Q: What does rev-vdW-DF2 give for the dissociation of adsorbed HCHO into HCO* and H* on Ru(0001) bearing 1.3 1,5-cyclooctadiene per nm² (1.59 nm² cell, cod: 1,5-cyclooctadiene) (remark: this method missed its lab check on clean surfaces' barriers; the clean surface's cell may differ in width)?
A: The difference in gas-referenced transition-state energy between the covered and clean surfaces (covered − clean) is 0.07 eV.

Q: What does optB88-vdW//rev-vdW-DF2 give for the reaction Rh(CH2CHCHCH2)(Cp)* → Rh(cyclo[CCHCHCHCH])(CH2CHCHCH2)* + H* on Rh(211) precovered with 7.3 CO per nm² (in-plane cell area 1.78 nm²) (remark: the same calculation in rev-vdW-DF2 missed its lab check on clean surfaces' barriers; it binds differently on the clean surface)?
A: The difference in gas-referenced transition-state energy between the covered and clean surfaces (covered − clean) is 1.40 eV.

Task: estimate the RPBE//rev-vdW-DF2 result for the reaction SiH3Cl* → SiH3* + Cl* on Si-terminated Mo3Si(110) precovered with 17.0 O per nm² (1.35 nm² cell) (remark: the layer has a lower arrangement that the search missed; the barrier may be too high, as the path starts above the reactants' lowest state; the surface itself rearranges; counts from the reactant's rearranged layer; the top may be too high, as its layer is in a higher form than the reactant's; the search may have missed a lower arrangement of the layer; may include a further rebuilding of the surface; it binds differently on the clean surface).
Answer: difference in gas-referenced transition-state energy between the covered and clean surfaces (covered − clean) 4.12 eV

Q: What does optB88-vdW//rev-vdW-DF2 give for the SiH3CH3* → CH3* + SiH3* step on a mixed Ni/Si-terminated NiSi(111) slab carrying 2.6 co-adsorbed PF3 per nm² (in-plane cell area 1.16 nm²) (remark: the same calculation in rev-vdW-DF2 missed its lab check on clean surfaces' barriers; the clean surface was searched harder than the layer)?
A: The difference in gas-referenced transition-state energy between the covered and clean surfaces (covered − clean) is 0.13 eV.